Simulation summary

gaseous Fe(CO)2(NO), name: dicarbonyl(nitrosyl)iron | G0W0@ωB97X-D3(BJ)//ωB97X-D3(BJ) (remark: not checked against measurements; spin-contaminated) | binding energy of occupied level 19, counted from the highest, with levels of like energy grouped: 22.1 eV | binding energy of occupied level 20, counted from the highest, with levels of like energy grouped: 34.3 eV | binding energy of occupied level 21, counted from the highest, with levels of like energy grouped: 35.4 eV
gaseous AuMe3(PMe3), name: trimethyl(trimethylphosphine)gold | G0W0@ωB97X-D3(BJ)//ωB97X-D3(BJ) (remark: not checked against measurements) | binding energy of occupied level 19, counted from the highest, with levels of like energy grouped: 23.1 eV | binding energy of occupied level 20, counted from the highest, with levels of like energy grouped: 25.1 eV
gaseous NiO(OH), name: hydroxooxonickel | G0W0@ωB97X-D3(BJ)//ωB97X-D3(BJ) (remark: not checked against measurements) | binding energy of occupied level 19, counted from the highest, with levels of like energy grouped: 27.7 eV | binding energy of occupied level 20, counted from the highest, with levels of like energy grouped: 30.2 eV
gaseous Mo(NtBu)Br, name: bromo(tert-butylimido)molybdenum | G0W0@ωB97X-D3(BJ)//ωB97X-D3(BJ) (remark: not checked against measurements) | binding energy of occupied level 19, counted from the highest, with levels of like energy grouped: 23.1 eV | binding energy of occupied level 20, counted from the highest, with levels of like energy grouped: 27.1 eV
gaseous SiCl2(OiPr), name: dichloro(isopropoxo)silicon | G0W0@ωB97X-D3(BJ)//ωB97X-D3(BJ) (remark: not checked against measurements) | binding energy of occupied level 19, counted from the highest, with levels of like energy grouped: 20.2 eV | binding energy of occupied level 20, counted from the highest, with levels of like energy grouped: 20.3 eV | binding energy of occupied level 21, counted from the highest, with levels of like energy grouped: 23.0 eV | binding energy of occupied level 22, counted from the highest, with levels of like energy grouped: 25.2 eV | binding energy of occupied level 23, counted from the highest, with levels of like energy grouped: 25.2 eV | binding energy of occupied level 24, counted from the highest, with levels of like energy grouped: 25.8 eV
gaseous Rh(EtCp)(CO)2, name: dicarbonyl(ethylcyclopentadienyl)rhodium | G0W0@ωB97X-D3(BJ)//ωB97X-D3(BJ) (remark: not checked against measurements) | binding energy of occupied level 19, counted from the highest, with levels of like energy grouped: 18.3 eV | binding energy of occupied level 20, counted from the highest, with levels of like energy grouped: 18.5 eV | binding energy of occupied level 21, counted from the highest, with levels of like energy grouped: 18.7 eV | binding energy of occupied level 22, counted from the highest, with levels of like energy grouped: 20.6 eV | binding energy of occupied level 23, counted from the highest, with levels of like energy grouped: 22.7 eV | binding energy of occupied level 24, counted from the highest, with levels of like energy grouped: 24.9 eV
gaseous Si(NsBu2), name: (di-sec-butylamido)silicon | G0W0@ωB97X-D3(BJ)//ωB97X-D3(BJ) (remark: not checked against measurements) | binding energy of occupied level 19, counted from the highest, with levels of like energy grouped: 21.0 eV | binding energy of occupied level 20, counted from the highest, with levels of like energy grouped: 22.9 eV | binding energy of occupied level 21, counted from the highest, with levels of like energy grouped: 23.6 eV | binding energy of occupied level 22, counted from the highest, with levels of like energy grouped: 24.2 eV | binding energy of occupied level 23, counted from the highest, with levels of like energy grouped: 25.4 eV | binding energy of occupied level 24, counted from the highest, with levels of like energy grouped: 27.9 eV
gaseous S(NEtMe)2, name: bis(ethylmethylamido)sulfur | G0W0@ωB97X-D3(BJ)//ωB97X-D3(BJ) (remark: not checked against measurements) | binding energy of occupied level 19, counted from the highest, with levels of like energy grouped: 21.2 eV | binding energy of occupied level 20, counted from the highest, with levels of like energy grouped: 21.8 eV | binding energy of occupied level 21, counted from the highest, with levels of like energy grouped: 22.9 eV | binding energy of occupied level 22, counted from the highest, with levels of like energy grouped: 24.1 eV | binding energy of occupied level 23, counted from the highest, with levels of like energy grouped: 27.8 eV | binding energy of occupied level 24, counted from the highest, with levels of like energy grouped: 28.8 eV
gaseous Cr(CO)4(CNMe), name: tetracarbonyl(methyl isocyanide)chromium | G0W0@ωB97X-D3(BJ)//ωB97X-D3(BJ) (remark: not checked against measurements) | binding energy of occupied level 19, counted from the highest, with levels of like energy grouped: 30.3 eV | binding energy of occupied level 20, counted from the highest, with levels of like energy grouped: 33.5 eV | binding energy of occupied level 21, counted from the highest, with levels of like energy grouped: 34.1 eV
gaseous Fe(O2CH), name: (formato)iron | G0W0@ωB97X-D3(BJ)//ωB97X-D3(BJ) (remark: not checked against measurements; a ground state's spin is unsure) | binding energy of occupied level 19, counted from the highest, with levels of like energy grouped: 30.8 eV | binding energy of occupied level 20, counted from the highest, with levels of like energy grouped: 33.9 eV
gaseous RhCl4, name: rhodium tetrachloride | G0W0@ωB97X-D3(BJ)//ωB97X-D3(BJ) (remark: not checked against measurements) | binding energy of occupied level 19, counted from the highest, with levels of like energy grouped: 25.8 eV
gaseous PdCl2(tmeda), name: dichloro(tetramethylethylenediamine)palladium | G0W0@ωB97X-D3(BJ)//ωB97X-D3(BJ) (remark: not checked against measurements) | binding energy of occupied level 19, counted from the highest, with levels of like energy grouped: 20.2 eV | binding energy of occupied level 20, counted from the highest, with levels of like energy grouped: 21.3 eV | binding energy of occupied level 21, counted from the highest, with levels of like energy grouped: 22.3 eV | binding energy of occupied level 22, counted from the highest, with levels of like energy grouped: 22.4 eV | binding energy of occupied level 23, counted from the highest, with levels of like energy grouped: 22.5 eV | binding energy of occupied level 24, counted from the highest, with levels of like energy grouped: 23.8 eV
gaseous Ir(EtCp)(C2H4)2, name: (ethylcyclopentadienyl)bis(ethylene)iridium | G0W0@ωB97X-D3(BJ)//ωB97X-D3(BJ) (remark: not checked against measurements) | binding energy of occupied level 19, counted from the highest, with levels of like energy grouped: 18.3 eV | binding energy of occupied level 20, counted from the highest, with levels of like energy grouped: 18.6 eV | binding energy of occupied level 21, counted from the highest, with levels of like energy grouped: 19.0 eV | binding energy of occupied level 22, counted from the highest, with levels of like energy grouped: 20.6 eV | binding energy of occupied level 23, counted from the highest, with levels of like energy grouped: 22.6 eV | binding energy of occupied level 24, counted from the highest, with levels of like energy grouped: 23.4 eV
gaseous IrCl3, name: iridium trichloride | G0W0@ωB97X-D3(BJ)//ωB97X-D3(BJ) (remark: not checked against measurements) | binding energy of occupied level 19, counted from the highest, with levels of like energy grouped: 15.9 eV | binding energy of occupied level 20, counted from the highest, with levels of like energy grouped: 25.4 eV | binding energy of occupied level 21, counted from the highest, with levels of like energy grouped: 25.9 eV
gaseous Co(CO)(NO)(thf), name: carbonyl(nitrosyl)(tetrahydrofuran)cobalt | G0W0@ωB97X-D3(BJ)//ωB97X-D3(BJ) (remark: not checked against measurements; spin-contaminated) | binding energy of occupied level 19, counted from the highest, with levels of like energy grouped: 14.7 eV | binding energy of occupied level 20, counted from the highest, with levels of like energy grouped: 15.1 eV | binding energy of occupied level 21, counted from the highest, with levels of like energy grouped: 15.3 eV | binding energy of occupied level 22, counted from the highest, with levels of like energy grouped: 15.3 eV | binding energy of occupied level 23, counted from the highest, with levels of like energy grouped: 16.0 eV | binding energy of occupied level 24, counted from the highest, with levels of like energy grouped: 16.0 eV
gaseous Ru(allyl)I(CO), name: (allyl)(carbonyl)iodoruthenium | G0W0@ωB97X-D3(BJ)//ωB97X-D3(BJ) (remark: not checked against measurements) | binding energy of occupied level 19, counted from the highest, with levels of like energy grouped: 26.2 eV | binding energy of occupied level 20, counted from the highest, with levels of like energy grouped: 34.5 eV
gaseous FeI2(CO)2, name: dicarbonyldiiodoiron | G0W0@ωB97X-D3(BJ)//ωB97X-D3(BJ) (remark: not checked against measurements; a ground state's spin is unsure) | binding energy of occupied level 19, counted from the highest, with levels of like energy grouped: 17.9 eV | binding energy of occupied level 20, counted from the highest, with levels of like energy grouped: 20.5 eV | binding energy of occupied level 21, counted from the highest, with levels of like energy grouped: 20.8 eV | binding energy of occupied level 22, counted from the highest, with levels of like energy grouped: 20.8 eV | binding energy of occupied level 23, counted from the highest, with levels of like energy grouped: 37.1 eV
gaseous TiCl3(NEtMe), name: trichloro(ethylmethylamido)titanium | G0W0@ωB97X-D3(BJ)//ωB97X-D3(BJ) (remark: not checked against measurements) | binding energy of occupied level 19, counted from the highest, with levels of like energy grouped: 28.3 eV
gaseous CuCp(thf), name: (cyclopentadienyl)(tetrahydrofuran)copper | G0W0@ωB97X-D3(BJ)//ωB97X-D3(BJ) (remark: not checked against measurements) | binding energy of occupied level 19, counted from the highest, with levels of like energy grouped: 20.3 eV | binding energy of occupied level 20, counted from the highest, with levels of like energy grouped: 21.1 eV | binding energy of occupied level 21, counted from the highest, with levels of like energy grouped: 21.3 eV | binding energy of occupied level 22, counted from the highest, with levels of like energy grouped: 24.5 eV | binding energy of occupied level 23, counted from the highest, with levels of like energy grouped: 25.6 eV | binding energy of occupied level 24, counted from the highest, with levels of like energy grouped: 33.0 eV
gaseous Ni(EtCp)2, name: bis(ethylcyclopentadienyl)nickel | G0W0@ωB97X-D3(BJ)//ωB97X-D3(BJ) (remark: not checked against measurements) | binding energy of occupied level 19, counted from the highest, with levels of like energy grouped: 13.5 eV | binding energy of occupied level 20, counted from the highest, with levels of like energy grouped: 13.5 eV | binding energy of occupied level 21, counted from the highest, with levels of like energy grouped: 13.7 eV | binding energy of occupied level 22, counted from the highest, with levels of like energy grouped: 13.8 eV | binding energy of occupied level 23, counted from the highest, with levels of like energy grouped: 14.3 eV | binding energy of occupied level 24, counted from the highest, with levels of like energy grouped: 14.3 eV
gaseous Mo(MeCp)2, name: bis(methylcyclopentadienyl)molybdenum | G0W0@ωB97X-D3(BJ)//ωB97X-D3(BJ) (remark: not checked against measurements) | binding energy of occupied level 19, counted from the highest, with levels of like energy grouped: 16.5 eV | binding energy of occupied level 20, counted from the highest, with levels of like energy grouped: 17.4 eV | binding energy of occupied level 21, counted from the highest, with levels of like energy grouped: 17.8 eV | binding energy of occupied level 22, counted from the highest, with levels of like energy grouped: 21.2 eV | binding energy of occupied level 23, counted from the highest, with levels of like energy grouped: 22.2 eV | binding energy of occupied level 24, counted from the highest, with levels of like energy grouped: 23.7 eV
gaseous BCl(OtBu), name: (tert-butoxo)chloroboron | G0W0@ωB97X-D3(BJ)//ωB97X-D3(BJ) (remark: not checked against measurements) | binding energy of occupied level 19, counted from the highest, with levels of like energy grouped: 25.7 eV | binding energy of occupied level 20, counted from the highest, with levels of like energy grouped: 32.1 eV